{"formula": "MoPdP2", "sg": "P63/mmc", "xc": "DFT (r2SCAN)", "states at the Fermi level [per eV per atom]": 0.24}
{"formula": "full-Heusler Rh2MnSb", "sg": "Fm-3m", "xc": "DFT (r2SCAN)", "states at the Fermi level [per eV per atom]": 0.61}
{"formula": "HfTi₃As₂P₂", "sg": "P3m1", "xc": "DFT (r2SCAN)", "states at the Fermi level [per eV per atom]": 0.35}
{"formula": "La₉CSb₅O₄", "sg": "P4/n", "xc": "r²SCAN+rVV10", "states at the Fermi level [per eV per atom]": 0.11}
{"formula": "Zr₆BiSb", "sg": "Pm-3", "xc": "DFT (r2SCAN)", "states at the Fermi level [per eV per atom]": 1.35}
{"formula": "Mg₃PdAg", "sg": "Cmcm", "xc": "DFT (r2SCAN)", "states at the Fermi level [per eV per atom]": 0.31}
{"formula": "Pd₈Ge₂Si", "sg": "C2/m", "xc": "DFT (r2SCAN)", "states at the Fermi level [per eV per atom]": 0.33}
{"formula": "Zr₃Co₂Zn₃", "sg": "P-62m", "xc": "DFT (r2SCAN)", "states at the Fermi level [per eV per atom]": 0.69}
{"formula": "Cu₅Au₃Zn₃", "sg": "Cm", "xc": "DFT (r2SCAN)", "states at the Fermi level [per eV per atom]": 0.27}
{"formula": "pyrite-type copper ditelluride", "xc": "DFT (r2SCAN)", "states at the Fermi level [per eV per atom]": 0.60}
{"formula": "Tl", "sg": "Fm-3m", "xc": "DFT (r2SCAN)", "states at the Fermi level [per eV per atom]": 0.59}
{"formula": "Ta₂Nb₄C₃P₃", "sg": "C2/c", "xc": "DFT (r2SCAN)", "states at the Fermi level [per eV per atom]": 0.32}